Calculated properties

crystal & space group & system & theory & remark & result \\
\hline
alpha-tantalum metal & - & hafnium at a substitutional site (HfTa) & r2SCAN meta-GGA & the same calculation in PBEsol missed its lab check & triply degenerate eigenvalue of the elastic dipole tensor (> 0 for dilatation of the crystal) 4.3 eV \\
zinc-blende gallium antimonide & - & sulfur dopant on an antimony site (SSb), ground-state configuration in each charge state & HSE06 hybrid DFT & not checked against measurements & isotropic elastic dipole in charge state +1 with the Fermi level at the VBM (positive for lattice expansion) -4.1 eV \\
zinc-blende InP & F-43m & Cd on In's site, in its lowest form at each charge & r2SCAN meta-GGA & - & isotropic elastic dipole in charge state -1 with the Fermi level at the VBM (positive for lattice expansion) -0.4 eV \\
rock-salt zirconium mononitride & - & tantalum dopant on a zirconium site (TaZr) & RPBE & not checked against measurements & triply degenerate eigenvalue of the elastic dipole tensor (> 0 for dilatation of the crystal) -4.8 eV \\
zinc-blende gallium(III) phosphide & - & interstitial germanium (Ge$_\text{i}$), in the energetically most favorable arrangement on its migration route & r2SCAN meta-GGA & a rival form or path lies close; not checked against measurements & isotropic elastic dipole in charge state +2 with the Fermi level at the VBM (positive for lattice expansion) 13.9 eV \\
B1 magnesia & - & rhodium dopant on a magnesium site (RhMg), ground-state configuration in each charge state & r2SCAN meta-GGA & not checked against measurements & isotropic elastic dipole in charge state +1 with the Fermi level at the VBM (positive for lattice expansion) 1.2 eV \\
face-centered cubic cobalt & - & platinum at a substitutional site (PtCo) & RPBE & this method missed its lab check & triply degenerate eigenvalue of the elastic dipole tensor (> 0 for dilatation of the crystal) 6.7 eV \\
c-boron arsenide & - & iron dopant on a boron site (FeB), ground-state configuration in each charge state & HSE06 hybrid DFT & the spin is unsure; not checked against measurements & one third of the trace of the isotropic elastic dipole tensor, Tr(P)/3, in the 0 charge state (positive if the defect expands the lattice) 14.3 eV \\